Formula, Symmetry, Theory, Result
MgZrAu2, P4/mmm, DFT-r2SCAN, size of the spin moment per zirconium atom with spin-orbit interaction included 0.45 μ_B; total spin magnetic moment with spin-orbit coupling 0.72 μB per formula unit
C13H7Cl3O2, P-1, r2SCAN+rVV10, electron effective mass for density of states calculations 8.6 m₀; CB effective density of states at room temperature 6.3e+20 cm^-3; E_CB2 − E_CB1 0.01 eV; m_h* 6.6 m₀; valence band DOS mass 7.6 m₀; VB effective density of states at room temperature 5.3e+20 cm^-3
Bi1 Sn2 Ti8, C2/m, DFT-r2SCAN, Fermi-level density of states 0.69 per eV per atom
Cu1 In1 Mg1 Y1, F-43m, DFT-r2SCAN, "5p orbital population per In atom (occupied states) 2.9; indium 5p band centre (filled states only, Fermi level at zero) -2.38 eV"
Cl11 Nb4 Rb1, Pmma, DFT-r2SCAN, E_hull 0.0 meV/atom; E_coh 4.22 eV per atom; D_calc 3.69 g cm⁻³
La3Al2Si4, C2/m, DFT-r2SCAN, optical absorption per unit volume of a small spherical particle in water between 400 and 700 nm 13 μm²/μm³; optical absorption per unit volume of a small spherical particle in water between 700 and 1350 nm 5.0 μm²/μm³
Eu1 Ge1 Zn1, P63/mmc, DFT-r2SCAN, G 44.4 GPa; Young's modulus of elasticity 105 GPa; ν 0.19; D_calc 7.06 g cm⁻³; bulk modulus of elasticity 52.9 GPa; universal elastic anisotropy (A_U) 0.56
Np2O5, P2/c, r2SCAN+U, average partial charge on neptunium by Bader partitioning 2.74 e; average partial charge on oxygen by Bader partitioning -1.10 e
LaCuGe, P63/mmc, DFT-r2SCAN, optical absorption per unit volume of a small spherical particle in water between 400 and 700 nm 15 μm²/μm³; optical absorption per unit volume of a small spherical particle in water between 700 and 1350 nm 5.0 μm²/μm³
Cr2 O8 Sr1 Zn1, R-3, r2SCAN shifted to the HSE06 gap, refractive index for 589 nm light polarised normal to the c axis 2.28; real part of the refractive index for E ∥ c at 589 nm 2.22
K2 O8 Pr1 Rb1 V2, P-3m1, DFT-r2SCAN, electron eff. mass (ab plane) 1.2 m₀; effective electron mass in the c direction 3.5 m₀
Ca2 Fe1 O6 W1, P-1, r2SCAN+U, antiferromagnetic transition temperature 20 K; magnetic transition temperature (MFA) 25 K; Curie–Weiss temperature -34 K; magnon bandwidth W 3.8 meV; maximum spin-wave velocity 2.6 km/s; slowest spin-wave velocity v_sw 2.0 km/s
S8 Ti3 U1, C2/m, r2SCAN+rVV10, U magnetic moment 1.51 μ_B
Ba1 H4 N12 P6, Fmm2, r2SCAN shifted to the HSE06 gap, real part of the refractive index for E ∥ a at 589 nm 1.90; index of refraction for b-polarized light (589 nm) 1.90; real part of the refractive index for E ∥ c at 589 nm 1.91
RaSr3Pb2, Pmc21, DFT-r2SCAN, E_f -0.69 eV per atom
B14 Ca1 Co1, Imma, DFT-r2SCAN, 3d orbital population per Co atom (occupied states) 7.6; mean energy of the filled cobalt 3d states measured from the valence band edge -2.66 eV; 2p orbital population per B atom (occupied states) 2.5; mean energy of the filled boron 2p states measured from the valence band edge -5.69 eV
H2 Ra2 Te1, I4/mmm, r2SCAN+rVV10, cell volume per atom 28.9 Å^3/atom
Ge1 Ni8 Pt2, C2/m, DFT-r2SCAN, size of the spin moment per platinum atom with spin-orbit interaction included 0.27 μ_B; total spin magnetic moment with spin-orbit coupling 4.89 μB per formula unit
Al1 F4 H4 N1, P42/mbc, r2SCAN+rVV10, magnitude of e²qQ/h at the H site 0.196 MHz; highest nuclear quadrupole resonance frequency of hydrogen 0.148 MHz; Al-site V_zz -1.96 ×10²¹ V/m²; aluminum electric field gradient (EFG) asymmetry parameter 0.03; magnitude of e²qQ/h at the Al site 6.94 MHz; highest nuclear quadrupole resonance frequency of aluminum 2.08 MHz
Er1 Pt1 Si1, Pnma, DFT-r2SCAN, K_0 148 GPa
Ga5 Lu3 O12, Ia-3d, DFT-r2SCAN, electron effective mass for density of states calculations 0.32 m₀; CB effective density of states at room temperature 4.6e+18 cm^-3; E_CB2 − E_CB1 1.52 eV; m_h* 5.3 m₀; valence band DOS mass 9.6 m₀; VB effective density of states at room temperature 7.5e+20 cm^-3
Fe2Pd5Pt2, C2/m, DFT-r2SCAN, magnetic moment per atom 0.99 μB per atom
double perovskite Sr2AlTaO6, -, DFT-r2SCAN, electron effective mass for density of states calculations 2.6 m₀; CB effective density of states at room temperature 1e+20 cm^-3; E_CB2 − E_CB1 0.00 eV; m_h* 1.8 m₀; valence band DOS mass 5.1 m₀; VB effective density of states at room temperature 2.9e+20 cm^-3
In2 Sn5, R-3m, DFT-r2SCAN, bulk resistivity times mean free path along the axis where the product is largest 8.75 ×10⁻¹⁶ Ω m²